{"compound": "Sn3SrBa4O12", "space_group": "Im-3m, No. 229", "system": "neutral v(O) defect (next to 2 Sn), 40-atom cell", "method": "DFT (PBEsol)", "D(E) averaged from about 0.4 eV below to about 0.4 eV above EF [states/eV per atom]": 0.701}
{"compound": "Ba2Ir2BGe2", "space_group": "C2/m", "system": "(010) surface, 10.7 Å film", "method": "r2SCAN+SOC", "D(E) averaged from about 0.2 eV below to about 0.2 eV above EF [states/eV per atom]": 0.409}
{"compound": "PdYBC", "system": "thin film exposing the (100) face, about 9 Å thick (on the ordered crystal's own axes), with Pt for the outermost Pd", "method": "hybrid DFT (HSE06)", "D(E) averaged from about 0.2 eV below to about 0.2 eV above EF [states/eV per atom]": 0.193}
{"compound": "Hf5Zn", "space_group": "Cmmm", "method": "DFT (r2SCAN)", "formation energy from the elements [eV atom⁻¹]": -0.01}
{"compound": "GaNi2Ge2(1 0 0) slab", "space_group": "Pmmn, No. 59", "system": "4.0 Å film", "method": "DFT (r2SCAN)", "work function φ [eV]": 4.67}
{"compound": "ZnHg2CdS4", "space_group": "R3m, No. 160", "system": "neutral v(S) defect (next to 3 Cd and 1 Hg), 32-atom cell, from the pure elements", "method": "rMS-RPBEl", "remark": "doubtful: it includes the strain energy of another functional's geometry", "formation energy E_f [eV]": 1.39}
{"compound": "Al4GaInAs6", "space_group": "Cm, No. 8", "method": "PBEsol+D3", "remark": "doubtful: it includes the strain energy of another functional's geometry", "formation energy from the elements [eV atom⁻¹]": -0.38}
{"compound": "ZrSiS4", "space_group": "P2/m", "method": "r2SCAN+D3(BJ)", "GH [GPa]": 24.51, "Hill Young's modulus EH [GPa]": 60.81, "enthalpy of mixing ΔH_mix from the P-3m1 end members SiS2 and ZrS2 [meV atom⁻¹]": 143.9, "Poisson's ratio (Voigt–Reuss–Hill average)": 0.241}
{"compound": "fluorite-type Sn2Pt", "space_group": "Fm-3m, No. 225", "system": "Nb(Pt) defect, 1 in 8", "method": "DFT (PBEsol)", "D(E) averaged from about 0.4 eV below to about 0.4 eV above EF [states/eV per atom]": 0.451}
{"compound": "vacancy-ordered double perovskite Rb2PtCl6", "system": "potassium-on-rubidium substitution, 1 of 8 replaced", "method": "hybrid DFT (HSE06)", "calculated widest DOS gap near the Fermi level EF [eV]": 3.256, "calculated E_gap (HOMO-LUMO) [eV]": 3.256}
{"compound": "WMnBa2O6", "space_group": "I4/mmm, No. 139", "method": "PBEsol+DMFT", "remark": "not the ground state", "largest long-lived d-shell local moment in the paramagnetic state [μB]": 4.783, "max. d-shell μ_inst [μB]": 4.805}
{"compound": "Al5Ni2Rh2Ir", "space_group": "P4/mmm, No. 123", "method": "DFT (PBEsol)", "atomic volume [Å3/atom]": 12.7}